SCAN run on AlSb (F-43m), on the lattice of GaSb finished: theoretical bandgap = 1.36 eV [experiment: unstrained AlSb (F-43m): band gap = 1.6 eV (300 K)]
GLLB-SC run on AlBN2 (Pmm2), at 4 GPa finished: theoretical bandgap = 4.66 eV
PBE0@PBE run on Ge2CO6 (C2, monoclinic), constrained to the Si2CO6 lattice finished: theoretical bandgap = 6.79 eV
LAK run on Ni2Si3 (P-3m1, trigonal) finished: theoretical bandgap = 0.00 eV